First-principles data

[r²SCAN] BiSrCsBr6 (space group P312, trigonal), -0.8% biaxial strain in the (11-20) plane (remark: without LO-TO splitting): top zone-centre optical mode = 159 cm^-1